DFT results

monoclinic SnGeSi2O8 (Pm); MACE-MPA-0 (machine-learned potential); Voigt–Reuss–Hill shear modulus 140.2 GPa; isotropic Young's modulus in the Voigt–Reuss–Hill (VRH) scheme 349.2 GPa; frequency of the highest optical mode at Γ in the computed cell 855.2 cm⁻¹; E_mix (ref. GeSiO4 and SnSiO4, both Pmn21) 15.56 meV atom⁻¹
monoclinic Mn3Ca2O8 (C2/m), Sb atom occupying a Mn lattice site (SbMn) (site 2 of 2), 1 of 6 replaced; DFT-HSE06; calculated width of the largest electronic gap close to EF 1.000 eV; calculated highest occupied to lowest unoccupied eigenvalue gap 0.627 eV; total spin moment per cell 14 μB; maximum local spin moment 2.996 μB
tetragonal BiYNa (I4/mmm); DFT-PBE; average DOS within approximately ±0.2 eV of the Fermi level 0.448 states/eV per atom; Voigt–Reuss–Hill shear modulus 25.23 GPa; isotropic Young's modulus in the Voigt–Reuss–Hill (VRH) scheme 61.32 GPa; second-order elastic constant C11 73.80 GPa; second-order elastic constant C12 35.42 GPa; second-order elastic constant C13 12.46 GPa
(10-10) NiAs-type chromium(II) telluride surface (P63/mmc), t_film = 10.5 Å; DFT-PBEsol; net magnetic moment μ 1.86 μB per atom
SbGa2P2As (Imm2), (100) surface, 5.9 Å film; DFT-PBE; calculated Eg^dir 0.312 eV
cubic ordered GaSb0.25As0.75 (P-43m); r²SCAN+D3(BJ) (remark: doubtful: it includes the strain energy of another functional's geometry); E_mix (ref. GaAs and GaSb, both F-43m) 27.20 meV atom⁻¹
SrPd2As2 (I4/mmm), (100) surface, 8.7 Å film; optB88-vdW; average DOS within approximately ±0.2 eV of the Fermi level 0.431 states/eV per atom
(010) orthorhombic Pt2ZrY surface (Amm2), t_film = 7.0 Å; MACE-MPA-0 (machine-learned potential); E_surf 1.27 J/m²